DFT results

Compound & Space group & Case & Method & Remark & Hole effective mass (harmonic mean over directions) [m0] \\
\hline
SiH3Br & Cmc21 & - & GLLB-SC & - & 1.781 \\
BaAg2SiS3Se & Cmm2 & - & mBJ & - & 0.629 \\
ordered Al0.25Ga0.75SI & Cm & - & LDA & - & 0.708 \\
C10H14MgN4O8 & P-1 & - & r2SCAN+rVV10 & doubtful & 8.599 \\
AlBiSiS & P3m1 & - & r2SCAN+D3(BJ) & doubtful & 0.171 \\
C6H2B2Br2Se4 & P-1 & on the lattice of C6H2B2Cl2Se4 & rVV10 & doubtful & 2.646 \\
strontium calcium hafnium oxide (Sr3Ca3HfO8) & C2/m & +1% uniaxial strain along [001] & r²SCAN & doubtful & 1.216 \\
MgAl2GeO6 & P-3m1 & -2.4% biaxial strain in the (0001) plane & rev-vdW-DF2 & doubtful: the gap is so narrow that the bands may be inverted & 1.140 \\
ordered RbSr0.5Ca0.5As0.5P0.5 & Pm & +3% uniaxial strain along [100], other dimensions held & TM & - & 1.187 \\
COSe & R3m & +4.5% biaxial strain in the (10-10) plane & r2SCAN+D3(BJ) & doubtful & 2.372 \\
calcium silver sulfide (CaAg2S2) & P-3m1 & at 20 GPa & WC+SOC & - & 0.396 \\
C14H8Se2 & P21/c & on the lattice of C14H8S2 & r²SCAN & doubtful & 4.256 \\